Computed values

At the r²SCAN level, Y2PdPt (#31) shows a plasma frequency ω_p of 3.64 eV, an RMS Fermi velocity of 4.27 ×10⁵ m/s, a ρ·λ of 16.7 ×10⁻¹⁶ Ω m², a ħω_p,min of 3.03 eV, a maximum Drude plasma frequency of 4.06 eV and a ρλ product along the best axis of 13.7 ×10⁻¹⁶ Ω m².
At the r²SCAN level, SrCo2Ga2B (#123) shows a plasma frequency ω_p of 3.03 eV, an RMS Fermi velocity of 4.05 ×10⁵ m/s, a ρ·λ of 23.2 ×10⁻¹⁶ Ω m², a ħω_p,min of 1.47 eV, a maximum Drude plasma frequency of 3.56 eV and a ρλ product along the best axis of 17.1 ×10⁻¹⁶ Ω m².